HSE06+BSE predicts that CdI2-type silicon disulfide (space group P-3m1) has a median optical transition energy E_med of 6.391 eV. r2SCAN+D3(BJ) gives B3N2P (space group Fmm2) (at p = 1 GPa) a median optical transition energy E_med of 4.916 eV.